{"formula": "TiSi2", "sg": "Fddd", "case": "C54 structure, axes b < a < c, in tension along [011], other stresses relaxed", "xc": "r²SCAN", "remark": "past the first instability in r2SCAN", "true tensile stress at 12.5% strain [GPa]": 26.2, "true tensile stress at 15% strain [GPa]": 27.7, "true tensile stress at 17.5% strain [GPa]": 28.4, "true tensile stress at 20% strain [GPa]": 27.5}